Cs$_2$Pt$_3$Se$_4$ in Fmmm
functional: DFT-PBE
mean atomic volume: 31.4 Å3/atom

Sc$_3$Co$_2$ZnC$_3$ in Cccm
functional: DFT (r2SCAN)
max. atomic moment: 1.31 μ_B
magnetisation μ$_{0M}$: 0.00 T
magnitude of the spin polarization at the Fermi level: 0.0 %
min(E$_{non}$-FM) − E$_{FM}$: -85 meV per magnetic atom

CrVO$_2$ in P2/c
functional: r2SCAN+U
theoretical band gap E$_g$: 0.06 eV

PbScO$_2$F in Imma
functional: DFT (r2SCAN)
calculated density: 7.23 g/cm3
decomposition energy (negative if stable): 56 meV atom⁻¹
atomization energy per atom: 5.58 eV/atom

LuRh$_3$IrB$_4$ in P2$_1$/m
functional: DFT (r2SCAN)
magnetic moment: 0.00 μ_B/atom

CsCl-type strontium monosulfide
functional: r2SCAN+rVV10
calculated density: 4.14 g/cm3
decomposition energy (negative if stable): 282 meV atom⁻¹
atomization energy per atom: 4.72 eV/atom
observed: SrS (Fm-3m): density = 3.643 g/cm³, cohesive energy = 218.4 kcal/mol (experimental atomization energy per formula unit)

Mg5Ni2Co3O9 in P4/mmm
functional: a learned potential, which relaxed it where DFT didn't
MLIP-relaxed volume: 9.31 Å3/atom
MLFF formation energy at the MLFF-optimized geometry: -2.111 eV/atom
energy above hull after MLIP-only relaxation: 66 meV atom⁻¹

NaCaFeH6 in F-43m
functional: DFT (r2SCAN)
theoretical band gap E$_g$: 1.00 eV

FeB$_3$O$_6$ in P$\bar{1}$
functional: r2SCAN+U
magnetic moment: 0.00 μ_B/atom

NHCl in P$\bar{1}$
functional: r2SCAN+rVV10
mean atomic volume: 16.4 Å3/atom

Y(OH)S·H$_2$O in Pmm2
functional: r2SCAN+rVV10
magnetic moment: 0.00 μ_B/atom

spinel magnesium thiochromite, transition: Curie
functional: r2SCAN+rVV10 fit to orders, mean field
Curie temperature T$_C$ in the mean-field approximation (energy-mapping method): 187 K

Ar2AgBiF6 in Fm-3m
functional: DFT (r2SCAN)
calculated density: 4.91 g/cm3
atomization energy per atom: 2.53 eV/atom

CsV$_2$NSe$_2$ in P4/mmm
functional: r2SCAN+rVV10
magnetic moment: 0.00 μ_B/atom

LuMn$_2$ in Cmcm
functional: DFT (r2SCAN)
magnetic moment: 0.01 μ_B/atom

NaBeBO$_3$ in P$\bar{1}$
functional: DFT (r2SCAN)
calculated density: 2.58 g/cm3
decomposition energy (negative if stable): 31 meV atom⁻¹
atomization energy per atom: 5.86 eV/atom